{"formula": "Rb2NaMnF6", "sg": "I4/mmm", "case": "(100) surface, 5.9 Å film", "xc": "DFT (PBEsol)", "largest spin moment on one atom [μB]": 3.274}
{"formula": "ScCoNiGe2", "sg": "I-4m2, No. 119", "case": "(1 0 0)-oriented surface, 3.8 Å film", "xc": "DFT (r2SCAN)", "remark": "doubtful", "largest spin moment on one atom [μB]": 0.785}
{"formula": "Cs2MnBr6", "sg": "Fm-3m", "xc": "DFT (PBEsol)", "largest spin moment on one atom [μB]": 2.957}
{"formula": "CrPO5", "sg": "P4/n", "case": "sheet, 1 layer", "xc": "rVV10", "largest spin moment on one atom [μB]": 0.785}
{"formula": "Cu2MgZnP4O14", "sg": "C2, No. 5", "xc": "DFT (PBEsol)", "remark": "doubtful: two programs disagree under PBEsol", "largest spin moment on one atom [μB]": 0.662, "energy of mixing from CuZnP2O7 and CuMgP2O7 in the C2/c structure [meV/atom]": -0.692}
{"formula": "BaCoO2", "sg": "P3121", "xc": "hybrid DFT (HSE06)", "largest spin moment on one atom [μB]": 2.553}
{"formula": "Rb5KMo2Se8", "sg": "P-42m", "xc": "DFT (r2SCAN)", "largest spin moment on one atom [μB]": 0.900}
{"formula": "orthorhombic perovskite SmRhO3", "case": "(1 0 0)-oriented surface, 5.7 Å film", "xc": "DFT (PBEsol)", "largest spin moment on one atom [μB]": 5.040}
{"formula": "YVN2", "sg": "P63/mmc", "case": "(11-20) surface, 7.7 Å film", "xc": "hybrid DFT (HSE06)", "remark": "doubtful", "largest spin moment on one atom [μB]": 1.145}
{"formula": "TiAl2Br8", "sg": "C2/c, No. 15", "xc": "rVV10", "largest spin moment on one atom [μB]": 1.629}
{"formula": "Ni2Ge", "sg": "P63/mmc", "case": "Mn substituting for Ge, 25% Mn", "xc": "hybrid DFT (HSE06)", "largest spin moment on one atom [μB]": 4.019}
{"formula": "Rh5Co7", "sg": "P3m1, No. 156", "xc": "hybrid DFT (HSE06)", "largest spin moment on one atom [μB]": 2.324}
{"formula": "MgMnF4", "sg": "C2/c, No. 15", "case": "(0 1 0)-oriented surface, 10.8 Å film", "xc": "WC", "largest spin moment on one atom [μB]": 4.660}
{"formula": "tavorite-type LiPVO4F", "xc": "r2SCAN-L", "largest spin moment on one atom [μB]": 1.853}
{"formula": "Sc2GeO5", "sg": "C2/c, No. 15", "case": "neutral vacancy on the Sc sublattice (site 3 of 3), 48-atom cell", "xc": "DFT (PBEsol)", "largest spin moment on one atom [μB]": 0.492}
{"formula": "Ba6Ni2S7O", "sg": "C2", "xc": "DFT (PBEsol)", "largest spin moment on one atom [μB]": 1.120}